Si(110) with singly terminated top-layer atoms (7.2 per nm² carrying F instead of H, any others keeping H), recoil ejection of SiF from the surface, whole SiF group kicked along the outward surface normal, 3 Si–Si bonds to the surface, group's Si atom 1.33 Å below the topmost atom, 1.25 nm² cell, 0 K by r²SCAN molecular dynamics (remark: not checked against measurements) -> estimated kinetic energy of outward center-of-mass motion of escaped SiF for a recoil of 8.874 eV 0.11 eV, estimated kinetic energy of outward center-of-mass motion of escaped SiF for a recoil of 9.362 eV 0.64 eV